Q: What does an independent-particle absorption spectrum (r2SCAN, shifted to HSE06's gap) give for Li2WO4 (Fd-3m) (gap: HSE06, wavelength: 589, thickness: 500)?
A: The Abbe's number is 40.0.